Calculated properties

At the HSE06 ΔSCF on r2SCAN+rVV10 geometries level, a surface C atom (bonded to H and 3 Si; level with the adsorbate-free surface's top heavy atom) beside reacted HF (split into F (on Si) and H (on C)) on bare 4H-SiC(11-20) (coverage 0.93 per nm²) (remark: other products may be lower) shows a C 1s BE (vs. E$_{vac}$ of the adsorbate-free surface, one-point calibration to experiment) of 288.66 eV and a ΔBE(C 1s) vs. the substrate peak of 0.77 eV.